DFT results

* Ag₂HgSnTeSe₃ (Cm): r2SCAN+rVV10 E_f -0.23 eV per atom
* V₄AlC₃ MAX phase: r²SCAN E_f -0.61 eV per atom
* FeSb2O6 (P42/mnm): HSE06 E_f -1.49 eV per atom
* Ruddlesden–Popper Sr₃Ti₂O₇: HSE06 E_f -3.21 eV per atom
* MgBe₂N₂ (P-3m1): r²SCAN E_f -1.21 eV per atom
* RbCu₂TaTe₄ (Ama2): r²SCAN E_f -0.56 eV per atom
* YMg₃Ni (P2₁/m): r2SCAN+rVV10 E_f -0.14 eV per atom
* Gd2BiO2 (I4/mmm): r²SCAN E_f -2.87 eV per atom
* CaLa₂Cu₂Pb₂As₄ (P-3m1): r²SCAN E_f -0.83 eV per atom
* Cs4U3Mo3O20 (P1): HSE06 E_f -2.62 eV per atom
* SbAsO₄ (P2₁/m): r2SCAN+rVV10 E_f -1.41 eV per atom
* Sr2BiVO6 (Cmc21): HSE06 E_f -2.52 eV per atom